DFT-HSE06 run on ferroelectric orthorhombic HfO2, defect pair of a hydrogen interstitial defect and strontium at the hafnium position (remark: the host may rearrange around Sr_Hf–H_i(+2); the host may rearrange around Sr_Hf(+1)) finished: binding energy (positive if they attract) (Sr_Hf(+1) + H_i(+1) → Sr_Hf–H_i(+2)) = 0.10 eV